{"compound": "β-Si3N4(0001) surface with 6.0 NH2/nm² and 6.0 NH/nm²", "system": "reaction N-H* + SiMe2Cl2 → N-SiMe2Cl* + HCl (first ligand exchange), A_cell = 1.50 nm²", "method": "r2SCAN+rVV10", "remark": "other bonds change too", "ZPE correction to the reaction energy from separated reactants to separated products [eV]": -0.12}
{"compound": "(100)-oriented Si0.5Ge0.5 with a 2×1 surface whose dimer atoms each carry one F", "system": "etch step H(g) → H (on the site's neighbour Ge), with the surface's Ge-Ge parted (the first reaction of H• near the Ge-Ge back bond of (*Ge)(*Si)(*SiF)GeF), near the site: one Ge that starts bonded to Si at 2.37, Ge at 2.43, Ge at 2.45 and Ge at 2.45 Å, 1.22 nm² cell", "method": "r2SCAN+rVV10", "remark": "one random arrangement of the alloy", "change in zero-point energy from the separated reactants to the product [eV]": 0.18}
{"compound": "hydroxylated hexagonal La2O3(0001), with 10.0 OH per nm²", "system": "etch step HCl(g) → Cl (on 2 La) + H (on 1 OH) (HCl splitting its H-Cl bond, starting over La and O), A_cell = 1.20 nm²", "method": "r2SCAN+rVV10", "remark": "the surface has many forms, and lower ones may exist; the surface is metastable, as it has a lower form", "change in zero-point energy from the separated reactants to the product [eV]": 0.15}
{"compound": "vitreous GeSe2", "system": "reaction Ge-Se + H2 → Ge-H + H-Se of one molecule with one Ge-Se bond, one site chosen for a low-lying TS, d(Ge–Se) = 2.56 Å, ∠Ge–Se–Ge = 111°, 2 Se on the attacked Ge, 2 Ge on the leaving Se", "method": "r2SCAN+rVV10", "remark": "a learned potential made the glass; other bonds change too", "change in zero-point energy on reaction (from the free molecule and the empty glass) [eV]": 0.11}
{"compound": "vitreous La2Hf2O7", "system": "reaction La-O + NH3 → La-NH2 + H-O of one molecule with one La-O bond, for cleavage of one typical La–O bond of length 2.55 Å, La center bound to 8 O, departing O bound to 1 Hf and 3 La, angles at O of 90°, 102° and 103° to the bond", "method": "r2SCAN+rVV10", "remark": "a learned potential made the glass; other bonds change too; the energy may include a settling of the glass", "change in zero-point energy on reaction (from the free molecule and the empty glass) [eV]": 0.06}
{"compound": "amorphous hydrogenated silicon with 10 at.% hydrogen content (simulated as H12Si108)", "system": "reaction Si-Si + CH3OH → Si-OCH3 + H-Si of one molecule with one Si-Si bond, bond length 2.29 Å at one typical site, Si under attack bonded to 2 H and 2 Si, leaving Si to 4 Si, inclined 101°, 103° and 132° to the bond", "method": "r2SCAN+rVV10", "remark": "a learned potential made the glass; other bonds change too; some cells of the glass have a lower form; the attacked bond doesn't fully break", "change in zero-point energy on reaction (from the free molecule and the empty glass) [eV]": -0.02}
{"compound": "Ta(110) with a terrace Br coverage of 3.3 nm⁻²", "system": "etch step *TaBr2 + *Br → TaBr3(g) (the Ta is an adatom, and takes Br from the terrace), 1.23 nm² slab cell", "method": "r2SCAN+rVV10", "remark": "other bonds change too; the open-shell product is less sure", "ΔZPE of reaction with the products at infinite separation [eV]": -0.03}
{"compound": "CuCl(110)", "system": "ligand transfer Cl* + Zn(CH3)2 → CH3* + ZnCl(CH3), which hands CH3 to a top Cu atom (originally bonded to 3 Cl), 1.60 nm² cell", "method": "r2SCAN+rVV10", "remark": "the product has a lower form; the whole slab distorted, so it may not be the real surface", "ZPE correction to the reaction energy (separated reactants → separated products) [eV]": 0.02}
{"compound": "H-Ge(100) surface (2×1, 1 H on each dimer atom)", "system": "etch step F2(g) → 2 F (together on a further Ge), with the surface's Ge-Ge parted (the first reaction of F2 near the Ge-Ge dimer bond of (*Ge)2(*GeH)GeF), A_cell = 1.28 nm²", "method": "r2SCAN+rVV10", "change in zero-point energy from the separated reactants to the product [eV]": 0.04}
{"compound": "amorphous ZnSnO3", "system": "reaction Zn-O + HF → Zn-F + H-O of one molecule with one Zn-O bond, at one 2 Å bond picked for a low transition state and for a low product, with the attacked Zn bonded to 4 O, and the leaving O to 1 Zn and 2 Sn at angles of 102° and 117° to the bond", "method": "r2SCAN+rVV10", "remark": "a learned potential made the glass; other bonds change too; the molecule falls apart with no barrier; the attacked bond doesn't fully break; includes a lasting rearrangement of the glass", "change in zero-point energy on reaction (from the free molecule and the empty glass) [eV]": 0.12}
{"compound": "vitreous LaAlO3", "system": "reaction La-O + HCl → La-Cl + H-O of one molecule with one La-O bond, for cleavage of one typical La–O bond of length 2.67 Å, La center bound to 7 O, departing O bound to 1 Al and 3 La, angles at O of 100°, 102° and 103° to the bond", "method": "r2SCAN+rVV10", "remark": "a learned potential made the glass; other bonds change too; the molecule falls apart with no barrier; includes a lasting rearrangement of the glass", "change in zero-point energy on reaction (from the free molecule and the empty glass) [eV]": 0.17}
{"compound": "uncovered amorphous HfO2 surface", "system": "etch step SF4(g) → 2 F (each on 1 Hf) + SF2 (on 1 O), with the surface's O-Hf formed, and Hf-O and Hf-O parted (SF4 breaking its S-F bond), 1.19 nm² slab cell", "method": "r2SCAN+rVV10", "remark": "one patch of a glass that a learned potential made", "zero-point vibrational energy correction to the reaction energy, separated reactants to product [eV]": 0.00}
{"compound": "θ-TaN(0001) with 1 ML NH on the bulk-continuation N sites", "system": "reaction N-Ta(NtBu)(NEt2)2* + H → N-Ta(NtBu)(NEt2)(NEtCHMe)* + H2 (hydrogen abstraction by a radical; following N-H* + Ta(NtBu)(NEt2)3 → N-Ta(NtBu)(NEt2)2* + HNEt2; the grafted Ta is bonded to one N of the surface), in-plane supercell area 0.89 nm²", "method": "r2SCAN+rVV10", "remark": "a structure isn't fully relaxed; its electronic state is in doubt", "ZPE correction to the reaction energy, separated reactants → separated products [eV]": -0.09}
{"compound": "Br-Si(100) surface (2×1, 1 Br on each dimer atom)", "system": "etch step (*Si)SiBr3 + Cl2(g) → *SiCl + SiBr3Cl(g) (Cl2 breaking the last Si-Si back bond; once the site has reacted with 2 Br2), A_cell = 1.18 nm²", "method": "r2SCAN+rVV10", "remark": "includes the strain of a crowded layer; may include the relief of strain in an etched pit", "ZPE correction to the reaction energy (separated reactants → separated products) [eV]": 0.05}
{"compound": "amorphous SrTiO3", "system": "reaction Sr-O + HF → Sr-F + H-O of one molecule with one Sr-O bond, at one 2.59 Å bond picked as typical, with the attacked Sr bonded to 7 O, and the leaving O to 1 Ti and 3 Sr at angles of 106°, 110° and 118° to the bond", "method": "r2SCAN+rVV10", "remark": "a learned potential made the glass; other bonds change too; the molecule falls apart with no barrier; the attacked bond doesn't fully break", "change in zero-point energy on reaction (from the free molecule and the empty glass) [eV]": 0.08}
{"compound": "hydrogenated amorphous silicon carbonitride (SiCN:H) with 21% H (modelled as Si46N32C26H28)", "system": "reaction Si-H + H2 → Si-H + H2 of one molecule with one Si-H bond, at one 1.46 Å bond picked for a low product, with the attacked Si bonded to 1 H, 2 N and 1 C, and the leaving H to 1 Si", "method": "r2SCAN+rVV10", "remark": "the glass is a bond-switching model; this glass's gap and easiest reactions may be those of defects; an exchange, so it measures only a rearrangement of the glass", "reaction zero-point correction ΔZPE (vs. free gas and empty glass, by-product outgassed) [eV]": 0.00}
{"compound": "amorphous Si2N2O with 1.7 NH2, 3.4 OH and 3.4 NH per nm²", "system": "etch step (*N)(*O)2Si(NH2) + H2O(g) → (*O)2Si(NH2)(OH) + *NH (H2O breaking the Si-N back bond), at the Si that starts bonded to O at 1.63, O at 1.64, N at 1.71 and N at 1.72 Å, whose 1.72 Å bond breaks, 1.18 nm² cell", "method": "r2SCAN+rVV10", "remark": "its edge-sharing tetrahedra may be unusually reactive; one patch of a glass that a learned potential made; one site of one small amorphous model; the surface is metastable, as it has a lower form", "change in zero-point energy from the separated reactants to the product [eV]": 0.14}
{"compound": "clean Si0.5Ge0.5(001)-(2×1) surface, pseudomorphically strained to Si (−2.0% strain)", "system": "reaction Sn (adatom) + Si (top layer) → Sn (top layer) + Si (adatom) (an adatom's exchange into the top layer), in-plane supercell area 2.36 nm²", "method": "r2SCAN+rVV10", "remark": "one random arrangement of the alloy", "zero-point vibrational contribution to the energy of reaction [eV]": -0.01}
{"compound": "C(100)-(2×1):H diamond, singly H-terminated dimer atoms", "system": "etch step (*C)2(*CH)CH + I(g) → (*C)2(*CH)C• + HI(g) (I• taking H), 1.01 nm² slab cell", "method": "r2SCAN+rVV10", "remark": "without the halogen atom's spin-orbit coupling", "ZPE correction to the reaction energy (separated reactants → separated products) [eV]": -0.20}
{"compound": "amorphous SiO2 with an areal OH density of 4.1 groups/nm²", "system": "reaction O-H* + O-ZnCl* → (O)2Zn* + HCl (later ligand exchange; following O-H* + ZnCl2 → O-ZnCl* + HCl; the grafted Zn is bonded to one O and one OH of the surface), in-plane supercell area 1.45 nm²", "method": "r2SCAN+rVV10", "remark": "may be largely strain; one patch of a glass that a learned potential made", "ΔZPE of reaction (to separated products) [eV]": -0.14}
{"compound": "pristine In0.5Ga0.5As(110)", "system": "etch step *InCl + HCl(g) → *InCl-Cl + H (on 1 As) (HCl splitting its H-Cl bond; once the site has reacted with 1 HCl), A_cell = 1.46 nm²", "method": "r2SCAN+rVV10", "remark": "other bonds change too; the alloy is an ordered stand-in; the product isn't quite the equation's", "change in zero-point energy from the separated reactants to the product [eV]": 0.04}
{"compound": "LiF(100)", "system": "ligand transfer F* + SiCl2(CH3)2 → Cl* + SiFCl(CH3)2, which hands Cl to a top Li atom (originally bonded to 5 F), 1.18 nm² cell", "method": "r2SCAN+rVV10", "remark": "the product has a lower form", "ZPE correction to the reaction energy (separated reactants → separated products) [eV]": 0.04}
{"compound": "Cu(111) clean surface", "system": "reaction Pt(MeCp)Me3 → Pt(MeCp)Me2* + Me* (dissociative adsorption), in-plane supercell area 0.88 nm²", "method": "r2SCAN+rVV10", "remark": "other bonds change too", "zero-point vibrational energy (ZPVE) correction to the reaction energy of the product relative to the separated reactants [eV]": -0.08}
{"compound": "NiCl2(10-14) slab", "system": "ligand transfer Cl* + Hdmae → dmae* + HCl (dmae = 2-dimethylaminoethoxide), which hands dmae to a top Ni atom (originally bonded to 5 Cl), 1.44 nm² slab cell", "method": "r2SCAN+rVV10", "remark": "the product has a lower form", "ZPE correction to the reaction energy (separated reactants → separated products) [eV]": -0.15}